Calculated properties

* Ta2O5 in the amorphous state, reaction Ta-O + HCl → Ta-Cl + H-O of one molecule with one Ta-O bond, after reaction at a typical 1.9 Å bond between the Ta under attack (6 O neighbors) and the leaving O (2 Ta neighbors, bond angle 141°): r²SCAN+rVV10 (remark: a learned potential made the glass; other bonds change too; the molecule splits at another bond first; the attacked bond doesn't fully break) net atomic charge on the attacked Ta (Bader) 2.89 e, partial charge (Bader) on the leaving O -1.30 e, partial charge (Bader) on the molecule's Cl -0.59 e, Bader charge q(H) of the transferred atom 0.67 e